DFT results

[PET-MAD-S 1.6 (machine-learned potential)] bridgmanite (MgSiO3) in Pnma, +1.5% uniaxial strain along [100]: strain energy per atom = 2.654 meV per atom, applied uniaxial stress (σ > 0 for tension) = 6.891 GPa
[DFT (PBEsol)] marcasite-type RuP2 in Pnnm, +3% biaxial strain in the (100) plane: strain energy per atom = 28.88 meV per atom, average of the two in-plane principal stresses (tension taken as positive) = 10.42 GPa
[revTPSS] BeZrSi in P6_3/mmc, (10-10)-plane biaxial strain: +0.75%: strain energy per atom = 1.502 meV per atom, average of the two in-plane principal stresses (tension taken as positive) = 2.356 GPa
[PET-OMAD-S (machine-learned potential)] Ti2SeS in Imm2, (100)-plane biaxial strain: +1.5%: strain energy per atom = 6.082 meV per atom, average of the two in-plane principal stresses (tension taken as positive) = 4.170 GPa
[DFT-LDA] GaInAsSb in R3m, +1.5% uniaxial deformation along [11-20]: strain energy per atom = 1.434 meV per atom, applied uniaxial stress (σ > 0 for tension) = 1.153 GPa
[Stillinger-Weber (force field)] MoWS4, isolated sheet, uniaxial strain ε_xx = -1%, x ∥ shortest lattice vector: strain energy per atom = 0.983 meV per atom, in-plane uniaxial stress (+ tensile, − compressive) = -1.124 N/m
[PET-OMAD-S+D3(BJ) (machine-learned potential)] Ga3InO6 in R3, (0001)-plane biaxial strain: +2%: strain energy per atom = 10.26 meV per atom, average of the two in-plane principal stresses (tension taken as positive) = 7.872 GPa
[MACE-MPA-0+D3(BJ) (machine-learned potential)] Na3OCl in Pm-3m, (001) biaxial strain, ε_∥ = +2%, ε_⊥ = 0: strain energy per atom = 3.258 meV per atom, average of the two in-plane principal stresses (tension taken as positive) = 1.342 GPa
[PET-MAD-S 1.6 (machine-learned potential)] δ-MoN in P63mc, +2.4% biaxial strain in the (0001) plane: strain energy per atom = 14.52 meV per atom, average of the two in-plane principal stresses (tension taken as positive) = 9.335 GPa
[r2SCAN meta-GGA] Ti2SrBaO6 in Fm-3m, +0.5% uniaxial deformation along [110]: strain energy per atom = 0.250 meV per atom, applied uniaxial stress (σ > 0 for tension) = 1.487 GPa
[DFT (PBE)] ZnHg2Te3 in C2, (001)-plane biaxial strain: +1%: strain energy per atom = 0.649 meV per atom, average of the two in-plane principal stresses (tension taken as positive) = 0.353 GPa
[MACE-MPA-0 (machine-learned potential)] sidorenkite (MnNa3CPO7), +0.8% uniaxial deformation along [010]: strain energy per atom = 0.188 meV per atom, applied uniaxial stress (σ > 0 for tension) = 0.590 GPa